| Compound | Space group | Case | Method | Atomic volume [Å^3/atom] |
|---|---|---|---|---|
| AlSiSb | P3m1 | under biaxial strain of +1.5% in the (11-20) plane | PBEsol | 26.7 |